| compound | system | functional | remark | result |
|---|---|---|---|---|
| a Si dangling bond (backed by two O and one Si) with added CH3 near the interface of SiO2 on Si(001) (model 2) | 0.9 Å into the amorphous SiO2 from interface 1 | HISS | one site in one model; the defect moves or rebonds away from this site; the site was built around H, so may be tight; a lower structure may be missing; its depth differs with its charge; not checked against measurements | passivation reaction energy (negative if exothermic) exchanging atoms with graphite and H2 molecules (Fermi level at mid-gap of Si) -1.22 eV; ΔE_rxn for passivation (CH4 in, 1/2 H2 out, EF at Si midgap, neg. = exothermic) 0.24 eV |
| reaction of HF with Si(OH)3–OSi(OH)3 (model compound for SiO2) that cleaves the Si–O linkage in aqueous solution | 4 extra explicit H2O, [etchant] = 1 M, associative pathway | r²SCAN-D4/SMD//B3LYP-D4 | this method missed its lab check | ΔGRC relative to isolated reactants (T = 25 °C) 2.1 kJ/mol; activation free energy from the separated reactants to the first transition state (Si–F bond formation) at 25 °C 46.6 kJ/mol; Gibbs free energy of the first intermediate (adduct) relative to the separated reactants at 25 °C 15.7 kJ/mol; Gibbs free energy of the second transition state (H transfer) relative to the separated reactants at 25 °C 24.7 kJ/mol; Gibbs free energy of the second intermediate (adduct) relative to the separated reactants at 25 °C 27.6 kJ/mol; G_rel of the 3rd TS (Si-O bond-breaking step, T = 25 °C, zero at isolated reactants) 31.8 kJ/mol |